Cd2SeTe (P-4m2), +3% uniaxial strain along [100], other dimensions held
functional: CHGNet 0.3.0+D3(BJ) (machine-learned potential)
lowest q = 0 optical phonon frequency ν_opt (minus sign if imaginary): 27.45 cm-1

monoclinic ZnCuP2O7 (C2/m)
functional: GGA-PBEsol
remark: not the ground state
volume: 10.9 Å³/atom

orthorhombic Ni2Co3AgTa2 (Cmmm)
functional: mBEEF
remark: doubtful: it includes the strain energy of another functional's geometry
formation enthalpy: -0.05 eV atom⁻¹

Ti2V3Mo (R-3m)
functional: TM
density of states within about 0.2 eV of the Fermi energy: 1.668 states/eV per atom

RuCo2GeSi2 (Amm2), +2% uniaxial strain along [001]
functional: GGA-PBEsol
a-axis lattice constant: 2.839 angstrom
cell parameter along the b axis: 4.008 angstrom
unit-cell edge length c: 12.37 angstrom
ρ_calc: 8.207 g/cc
average nearest-neighbor distance ⟨d_NN⟩: 2.448 angstrom
shortest Si–X distance (X in the first shell): 2.427 angstrom

monoclinic TiZrTa2Si4 (Pm)
functional: GGA-PBEsol
formation enthalpy: -0.71 eV atom⁻¹

orthorhombic InPd5 (Cmmm)
functional: r²SCAN
volume: 15.7 Å³/atom

Zn2Cd2S2SeTe (Amm2)
functional: Stillinger-Weber (force field)
G_Hill: 33.19 GPa
isotropic Young's modulus in the Voigt–Reuss–Hill (VRH) scheme: 85.53 GPa
isotropic Poisson ratio (VRH): 0.289
longitudinal acoustic velocity (polycrystalline average): 4.645 km/s
speed of sound (shear waves, polycrystal): 2.532 km/s
Debye temperature from elastic constants: 287.1 K